{"formula": "β-Ga2O3", "sg": "C2/m", "case": "Hf on Ga's site next to interstitial O, charge -1, on the Ga site with 6 O at 1.94 to 2.07 Å, atom: Ga with 5 O at 1.89 to 1.91 Å, 1.9 Å from the defect", "xc": "DFT-r2SCAN", "net Bader charge on Ga in the ground state [e]": 1.95, "change in Ga Bader charge relative to the perfect crystal [e]": 0.04}
{"formula": "GaN", "case": "substitutional Zn impurity at the Ga site next to a substitutional S impurity at the N site, charge 0, atom: Ga with 3 N at 1.92 Å and 1 S at 2.23 Å, 2.2 Å from the defect", "xc": "DFT-r2SCAN", "net Bader charge on Ga in the ground state [e]": 1.54, "change in Ga Bader charge relative to the perfect crystal [e]": -0.07}